Calculated properties

NO-covered Al-terminated Ni₂Al₃(101̄1), in-plane cell area 1.21 nm²; optB88-vdW//rev-vdW-DF2 (remark: not checked against measurements); integral adsorption energy per adsorbate at 0.8 nm⁻² (negative if bound) -4.34 eV; integral adsorption energy per adsorbate at 4.1 nm⁻² (negative if bound) -4.25 eV; integral adsorption energy per adsorbate at 9.1 nm⁻² (negative if bound) -3.80 eV